{"formula": "CH2/a-HfO2 with 6.7 surface OH groups per nm²", "case": "molecular adsorption, coverage 0.84 nm⁻²", "xc": "r²SCAN+rVV10", "remark": "one small patch, and a learned potential made the glass; at best metastable, as a reacted form is lower in r2SCAN+rVV10; a bond of the surface opens", "min. d(C–Hf), adsorbate C to surface Hf [angstrom]": 2.35, "min. d(C–O), adsorbate C to surface O [angstrom]": 1.45, "largest C-H bond length change upon adsorption [angstrom]": 0.029}